Computed values

We ran SevenNet-0 (machine-learned potential) on Ca3 Ga2 In1 Zn9 [Fmm2, orthorhombic] and found that its B_0 is 51 GPa. We ran PET-OMat-S (machine-learned potential) on MgScZnIn [F-43m] and found that its B_0 is 56 GPa. When ZrSc2Ir6Co3 [C2/m] is calculated with GGA-PBEsol, the B_0 is 245 GPa. When TiCoCu2 [Fmmm] is calculated with GGA-PBEsol, the B_0 is 188 GPa. We ran SevenNet-l3i5+D3(BJ) (machine-learned potential) on As3 Ga2 In3 P1 Sb1 [Cm, monoclinic] and found that its B_0 is 55 GPa. We ran MEAM (force field) on Ni8 V1 [I4/mmm, tetragonal] and found that its B_0 is 190 GPa. We ran r²SCAN on In2 Mg1 S1 Se1 Te2 [P1, triclinic] and found that its B_0 is 28 GPa. When Sc3ZnC [Cmcm] is calculated with HSE, the B_0 is 80 GPa. We ran GGA-PBEsol on As1 Be2 N3 [Cmc21, orthorhombic] and found that its B_0 is 198 GPa. When 1T-PtS2 is calculated with r2SCAN+D3(BJ), the B_0 is 51 GPa. We ran HSE on Ca2 Pd1 Pt2 Sr2 [R3m, rhombohedral] and found that its B_0 is 46 GPa. We ran r²SCAN on Co5 Ru1 Ta2 [Cmmm, orthorhombic] and found that its B_0 is 274 GPa. When TeSeF [P-1] is calculated with rVV10, the B_0 is 31 GPa. We ran r2SCAN+D3(BJ) on Au1 Br1 Ga1 I3 [P1, triclinic] and found that its B_0 is 10 GPa. We ran PET-OMAD-S (machine-learned potential) on Al6 Au1 Pd5 [P2/m, monoclinic] and found that its B_0 is 149 GPa. We ran PET-OMat-S (machine-learned potential) on Cd3CoO4 [Pm-3m] (remark: not the ground state) and found that its B_0 is 137 GPa.